DFT results

Q: What does PBE give for TmMn2Al10 in Cmcm?
A: The lattice constant a is 8.976 Å, the lattice constant b is 10.20 Å and the c-axis lattice parameter is 9.015 Å.

Task: estimate the PBEsol result for As$_{2}$S$_{2}$Te in I4$_{1}$md, tetragonal (same cell size and shape as Ga$_{2}$S$_{2}$Te).
Answer: mean NN distance 2.522 Å and ⟨d⟩ from the As site to its 4 NNs 2.593 Å